Calculations on CdZr2Au3 [P4/mmm] with PET-OMAD-S (machine-learned potential) yield a compression modulus of 118 GPa.

With HSE06, we obtain for Pd₂Cu₂Zn [I4/mmm] a compression modulus of 143 GPa.

With PBEsol, we obtain for HfGeTe [P4/nmm] a compression modulus of 106 GPa.

With AM05, we obtain for LuOH [R-3m] a compression modulus of 123 GPa.

With LDA, we obtain for CaSnTe₂ [P4/mmm] a compression modulus of 50 GPa.

With PBEsol, we obtain for Sr₆SnGeO₂ [Fm3̄m] a compression modulus of 50 GPa.

Calculations on Ti₅MoSb₂ [P4̄m2] with PBEsol yield a compression modulus of 148 GPa.

With PET-OMAD-S (machine-learned potential), we obtain for delta-NiIn [Pm3̄m] a compression modulus of 126 GPa.

Calculations on Sn₄S₃Se₃Te₂ [P3m1] with r2SCAN+rVV10 yield a compression modulus of 32 GPa.

Calculations on AgIBr₆ [Fm3̄m] with LDA yield a compression modulus of 30 GPa.

Calculations on Ba₂CaZn₃O₃S₃ [R3] with MACE-MPA-0 (machine-learned potential) yield a compression modulus of 56 GPa.

With r²SCAN, we obtain for HfSe [P6̄m2] a compression modulus of 139 GPa.